gaseous NiH(dmamp), name: (1-dimethylamino-2-methyl-2-propoxo)hydridonickel by ωB97X-D3(BJ) → centre-to-ligand Ni–H distance 1.563 angstrom, Ni–O distance 1.808 angstrom, Ni–N distance 2.080 angstrom, ∠H–Ni–N 107 deg, ∠H–Ni–O 152 deg, ∠N–Ni–O 88 deg